non-crystalline In–Ga–Zn oxide with [In]:[Ga]:[Zn] = 1:3:6, defect-free by HSE06 on r²SCAN geometries (remark: such values missed their lab check; a learned potential made the glass) → maximum mean magnitude of the ⁶⁷Zn nuclear quadrupole coupling constant C_Q over 8 quenched samples 25.1 MHz, 1σ dispersion of the mean absolute C_Q(⁶⁷Zn) over 8 quenched samples 1.4 MHz, mean size of the quadrupole coupling C_Q of ⁷¹Ga, mean over 8 quenched samples 16.8 MHz, mean size of the quadrupole coupling C_Q of ⁷¹Ga, lowest of 8 quenched samples 14.6 MHz, mean size of the quadrupole coupling C_Q of ⁷¹Ga, highest of 8 quenched samples 19.8 MHz, 1σ scatter of the mean quadrupole coupling constant magnitude C_Q of ⁷¹Ga over 8 quenched samples 2.1 MHz
amorphous oxide of In and Zn in the atomic ratio 5:1, 12 Zn atoms, defect-free, quenched sample 4 by r²SCAN (remark: such values missed their lab check; a learned potential made the glass) → overall mean magnitude of the ⁶⁷Zn NMR quadrupolar coupling C_Q 23.3 MHz, mean absolute ⁶⁷Zn quadrupolar coupling constant C_Q over the 8 sites coordinated by 4 O atoms 25.5 MHz, mean absolute ⁶⁷Zn quadrupolar coupling constant C_Q over the 4 sites coordinated by 5 O atoms 18.9 MHz
non-crystalline In–Ga–Zn oxide with [In]:[Ga]:[Zn] = 1:1:2, defect-free by r²SCAN with semicore states (remark: such values missed their lab check; a learned potential made the glass) → maximum mean magnitude of the ⁶⁷Zn nuclear quadrupole coupling constant C_Q over 8 quenched samples 25.7 MHz, 1σ dispersion of the mean absolute C_Q(⁶⁷Zn) over 8 quenched samples 1.5 MHz, mean size of the quadrupole coupling C_Q of ⁷¹Ga, mean over 8 quenched samples 16.8 MHz, mean size of the quadrupole coupling C_Q of ⁷¹Ga, lowest of 8 quenched samples 14.6 MHz, mean size of the quadrupole coupling C_Q of ⁷¹Ga, highest of 8 quenched samples 18.5 MHz, 1σ scatter of the mean quadrupole coupling constant magnitude C_Q of ⁷¹Ga over 8 quenched samples 1.4 MHz
amorphous oxide of In and Zn in the atomic ratio 2:1, defect-free by HSE06 on r²SCAN geometries (remark: such values missed their lab check; a learned potential made the glass) → maximum mean magnitude of the ⁶⁷Zn nuclear quadrupole coupling constant C_Q over 8 quenched samples 23.4 MHz, 1σ dispersion of the mean absolute C_Q(⁶⁷Zn) over 8 quenched samples 1.3 MHz